r2SCAN predicts that Na10Be4Si4O17 (space group P-43m) has a longitudinal e_max of 0.31 C/m2, a maximum d_33 over all directions of 4.3 pC/N, a highest piezoelectric d constant for shear deformation of 7.5 pC/N, a magnitude of the piezoelectric charge constant under hydrostatic pressure of 0.0 pC/N, a longitudinal g_max of 61.9 mV m/N and a maximum thickness-mode electromechanical coupling coefficient k_t² of 1.1 %.
PBEsol+U predicts that BaYCuFeO5 (space group P4mm) has a longitudinal e_max of 2.09 C/m2, a maximum d_33 over all directions of 18.0 pC/N, a highest piezoelectric d constant for shear deformation of 14.4 pC/N, a magnitude of the piezoelectric charge constant under hydrostatic pressure of 13.6 pC/N, a longitudinal g_max of 79.3 mV m/N and a maximum thickness-mode electromechanical coupling coefficient k_t² of 14.6 %.
r2SCAN+rVV10 and r2SCAN predicts that Cu₂CrSe₄ (space group P4̄2m) has a longitudinal e_max of 0.16 C/m2, a maximum d_33 over all directions of 6.9 pC/N, a highest piezoelectric d constant for shear deformation of 13.1 pC/N, a magnitude of the piezoelectric charge constant under hydrostatic pressure of 0.0 pC/N, a longitudinal g_max of 74.4 mV m/N and a maximum thickness-mode electromechanical coupling coefficient k_t² of 0.7 %.
r2SCAN+U and HSE06 gives GaSnMoO6 (space group P42nm) a longitudinal e_max of 0.28 C/m2, a maximum d_33 over all directions of 1.0 pC/N, a highest piezoelectric d constant for shear deformation of 2.3 pC/N, a magnitude of the piezoelectric charge constant under hydrostatic pressure of 0.5 pC/N, a longitudinal g_max of 4.4 mV m/N and a maximum thickness-mode electromechanical coupling coefficient k_t² of 0.1 %.
r2SCAN+U and HSE06 predicts that orthorhombic Li₃FeF₆ has a longitudinal e_max of 0.19 C/m2, a maximum d_33 over all directions of 2.1 pC/N, a highest piezoelectric d constant for shear deformation of 4.6 pC/N, a magnitude of the piezoelectric charge constant under hydrostatic pressure of 1.3 pC/N, a longitudinal g_max of 25.9 mV m/N and a maximum thickness-mode electromechanical coupling coefficient k_t² of 0.4 %.
r2SCAN+rVV10 and r2SCAN predicts that Ba₂YAlS₅ (space group Cmc2₁) has a longitudinal e_max of 0.14 C/m2, a maximum d_33 over all directions of 4.7 pC/N, a highest piezoelectric d constant for shear deformation of 10.2 pC/N, a magnitude of the piezoelectric charge constant under hydrostatic pressure of 1.7 pC/N, a longitudinal g_max of 46.6 mV m/N and a maximum thickness-mode electromechanical coupling coefficient k_t² of 0.3 %.
r2SCAN predicts that CaB₅O₇F₃ (space group Cmc2₁) has a longitudinal e_max of 0.39 C/m2, a maximum d_33 over all directions of 5.1 pC/N, a highest piezoelectric d constant for shear deformation of 4.4 pC/N, a magnitude of the piezoelectric charge constant under hydrostatic pressure of 5.4 pC/N, a longitudinal g_max of 99.4 mV m/N and a maximum thickness-mode electromechanical coupling coefficient k_t² of 4.0 %.
r2SCAN gives Sm3TaO7 (space group C2221) a longitudinal e_max of 0.14 C/m2, a maximum d_33 over all directions of 0.8 pC/N, a highest piezoelectric d constant for shear deformation of 3.1 pC/N, a magnitude of the piezoelectric charge constant under hydrostatic pressure of 0.0 pC/N, a longitudinal g_max of 3.9 mV m/N and a maximum thickness-mode electromechanical coupling coefficient k_t² of 0.0 %.
r2SCAN+rVV10 and r2SCAN gives Ge2SeS (space group Pmc21) a longitudinal e_max of 0.54 C/m2, a maximum d_33 over all directions of 11.9 pC/N, a highest piezoelectric d constant for shear deformation of 10.4 pC/N, a magnitude of the piezoelectric charge constant under hydrostatic pressure of 9.6 pC/N, a longitudinal g_max of 67.6 mV m/N and a maximum thickness-mode electromechanical coupling coefficient k_t² of 3.5 %.
r2SCAN gives MgBeSi2As4 (space group I-4) a longitudinal e_max of 0.05 C/m2, a maximum d_33 over all directions of 0.4 pC/N, a highest piezoelectric d constant for shear deformation of 0.9 pC/N, a magnitude of the piezoelectric charge constant under hydrostatic pressure of 0.0 pC/N, a longitudinal g_max of 4.4 mV m/N and a maximum thickness-mode electromechanical coupling coefficient k_t² of 0.0 %.
r2SCAN predicts that BaCu₂GeS₄ (space group P3₁21) has a longitudinal e_max of 0.07 C/m2, a maximum d_33 over all directions of 1.0 pC/N, a highest piezoelectric d constant for shear deformation of 2.2 pC/N, a magnitude of the piezoelectric charge constant under hydrostatic pressure of 0.0 pC/N, a longitudinal g_max of 11.4 mV m/N and a maximum thickness-mode electromechanical coupling coefficient k_t² of 0.1 %.
r2SCAN gives Sn₃GeO₅ (space group P2₁) a longitudinal e_max of 0.52 C/m2, a maximum d_33 over all directions of 11.1 pC/N, a highest piezoelectric d constant for shear deformation of 28.4 pC/N, a magnitude of the piezoelectric charge constant under hydrostatic pressure of 1.5 pC/N, a longitudinal g_max of 47.2 mV m/N and a maximum thickness-mode electromechanical coupling coefficient k_t² of 1.2 %.
r2SCAN gives SrAg₂GeSe₂S₂ (space group C2) a longitudinal e_max of 0.56 C/m2, a maximum d_33 over all directions of 17.9 pC/N, a highest piezoelectric d constant for shear deformation of 37.0 pC/N, a magnitude of the piezoelectric charge constant under hydrostatic pressure of 6.8 pC/N, a longitudinal g_max of 112 mV m/N and a maximum thickness-mode electromechanical coupling coefficient k_t² of 3.0 %.
r2SCAN+rVV10 and r2SCAN predicts that Ba₄GeP₄ (space group P4̄3n) has a longitudinal e_max of 0.10 C/m2, a maximum d_33 over all directions of 2.8 pC/N, a highest piezoelectric d constant for shear deformation of 4.8 pC/N, a magnitude of the piezoelectric charge constant under hydrostatic pressure of 0.0 pC/N, a longitudinal g_max of 17.0 mV m/N and a maximum thickness-mode electromechanical coupling coefficient k_t² of 0.1 %.
r2SCAN+rVV10 and r2SCAN predicts that InAlSnF₆ (space group Cm) has a longitudinal e_max of 0.48 C/m2, a maximum d_33 over all directions of 21.8 pC/N, a magnitude of the piezoelectric charge constant under hydrostatic pressure of 20.0 pC/N, a longitudinal g_max of 179 mV m/N, a maximum thickness-mode electromechanical coupling coefficient k_t² of 7.7 % and a max. thickness-shear k² of 4.2 %.
r2SCAN+rVV10 and r2SCAN gives Ag₂AsPSe₄ (space group P1) a longitudinal e_max of 0.27 C/m2, a magnitude of the piezoelectric charge constant under hydrostatic pressure of 9.4 pC/N, a maximum thickness-mode electromechanical coupling coefficient k_t² of 2.5 %, a max. thickness-shear k² of 3.2 %, a largest effective transverse piezoelectric coefficient of a clamped film of 0.21 C/m2 and a maximum harvesting FOM (e_31,f)²/(ε_0ε_r) of 0.58 GPa.